First-principles data

Crystal  Space group  Theory  Electron effective mass [mₑ]
Cd4MgS3Te2  I-4m2, No. 119  LDA  0.10